DFT results

Within DFT (r2SCAN), Hg on Hf's site in monoclinic HfO2 [P21/c] (net spin 1 μB at charge -1 and 0 μB at charge -2) (remark: the host also self-traps holes; from an extrapolated curve; such barriers missed their lab check, and real ones can be far lower) is found to have a classical hole trapping barrier from configuration-coordinate potential energy curves, defect charge -2 before capture of 0.04 eV.